With r2SCAN+rVV10, we obtain for the reaction Ge-Se + HBr → Ge-Br + H-Se of one molecule with one Ge-Se bond in amorphous GeSe2 network (initial structure without the molecule, one site selected for a low TS, d(Ge–Se) = 2.39 Å, ∠Ge–Se–Ge = 103°, neighbors: 4 Se (attacked Ge), 2 Ge (leaving Se)) (remark: a learned potential made the glass) a Bader charge of the attacked Ge of 0.95 e and a Bader charge of the leaving Se of -0.50 e.
Calculations on the reaction Ge-Se + HCl → Ge-Cl + H-Se of one molecule with one Ge-Se bond in amorphous GeSe network (activated complex for one scissile bond (2.55 Å, chosen for a low TS), attacked Ge center bound to 2 Se, leaving-group Se to 2 Ge at 107° to the scissile bond) with r2SCAN+rVV10 (remark: a learned potential made the glass; the attacked bond doesn't fully break) yield a Bader charge of the attacked Ge of 0.83 e, a Bader charge of the leaving Se of -0.51 e, a Bader charge of the molecule's Cl of -0.55 e and a Bader charge of the transferred H of 0.23 e.
Calculations on the reaction Ge-S + HCl → Ge-Cl + H-S of one molecule with one Ge-S bond in amorphous GeS2 network (pre-reaction complex at a representative 2.27 Å Ge–S bond, attacked Ge coordinated by 4 S, leaving S by 2 Ge at 82° to that bond) with r2SCAN+rVV10 (remark: a learned potential made the glass) yield a Bader charge of the attacked Ge of 1.38 e, a Bader charge of the leaving S of -0.72 e, a Bader charge of the molecule's Cl of -0.41 e and a Bader charge of the transferred H of 0.33 e.